Simulation summary

Formula; Space group; System; Functional; Remark; Surface energy γ [J/m2]
GaSb; R-3m; (10-11) surface, 11.1 Å film; PBEsol+D3(BJ); doubtful: it includes the strain energy of another functional's geometry; 1.12
Ni2CoRu; P-6m2; (11-20) surface plane, 6.4 Å film; PBEsol; -; 2.82
Fe5Si; P-3m1; (11-20) surface, 3.9 Å film; r2SCAN; doubtful: it includes the strain energy of another functional's geometry; 2.27
VAgCs2S4; Fddd; (010) surface plane, 13.9 Å film; r2SCAN; -; 0.23
Co2Zr3Mg; P4/mmm; (110) surface plane, 6.5 Å film; PBEsol; -; 1.42
Cu2LiKCl4; I222; (010) surface plane, 11.0 Å film; HSE06; -; 0.06
YTi2Ru3; P4/mmm; (110) surface, 8.8 Å film; r2SCAN; -; 2.11
YSbS3; P2_1/m; (010) surface plane, 12.2 Å film; HSE06; -; 0.43
Zn3HgTe4; Cm; (010) surface plane, 6.5 Å film; MACE-MPA-0 (machine-learned potential); -; 0.17
Ag8Y; I4/mmm; (110) surface plane, 12.4 Å film; r2SCAN+SOC; doubtful: it includes the strain energy of another functional's geometry; 0.94
B2NP; P-4m2; (100) surface plane, 13.0 Å film; PBEsol+D3(BJ); doubtful: it includes the strain energy of another functional's geometry; 1.83
AlCu2Co; C2/m; (010) surface plane, 8.1 Å film; PBEsol; -; 2.19
ZnHg3Se2Te2; R3m; (11-20) surface plane, 8.8 Å film; r2SCAN+rVV10; doubtful: it includes the strain energy of another functional's geometry; 0.21
CuIrB; Fdd2; (010) surface plane, 9.9 Å film; PET-MAD-S 1.6 (machine-learned potential); -; 2.10
Ag8AuPt2; C2/m; (001) surface plane, 6.1 Å film; HSE06; doubtful: it includes the strain energy of another functional's geometry; 1.30
TaPd; P4/nmm; (110) surface, 9.3 Å film; r2SCAN+SOC; doubtful: it includes the strain energy of another functional's geometry; 2.28